Simulation summary

At the r²SCAN+D3(BJ) level, rhombohedral Ba3 O1 S4 Si1 (R3m) shows an alloy formation enthalpy from the P$\bar{4}$3m parent compounds Ba$_{3}$SiO$_{5}$ and Ba$_{3}$SiS$_{5}$ of -33.66 meV atom⁻¹.
According to r²SCAN+D3(BJ), orthorhombic Ba3 O2 S3 Si1 (Cmm2) (remark: doubtful: the cell and its end members may not have kept one structure) has an alloy formation enthalpy from the P$\bar{4}$3m parent compounds Ba$_{3}$SiO$_{5}$ and Ba$_{3}$SiS$_{5}$ of -27.92 meV atom⁻¹.
According to r2SCAN meta-GGA, rhombohedral Ba3 O3 S2 Si1 (R3m) (remark: doubtful: the cell and its end members may not have kept one structure) has an alloy formation enthalpy from the P$\bar{4}$3m parent compounds Ba$_{3}$SiO$_{5}$ and Ba$_{3}$SiS$_{5}$ of 2.529 meV atom⁻¹.